{"compound": "W-on-Hf substitution near the interface between an amorphous HfO2 overlayer and a WS2 monolayer", "system": "5.7 Å into the amorphous HfO2 from interface 1, at a site bonded to 6 O", "method": "TASK", "remark": "one site in one model; one charge is only metastable; the same calculation in HSE06 missed its lab check", "transition level above valence band of monolayer WS2 (+1/0) [eV]": 2.33}